First-principles data

formula	case	method	remark	electron affinity (EA) [eV]
ScSb₃Te₆	nanosheet	DFT (PBE)	doubtful	4.5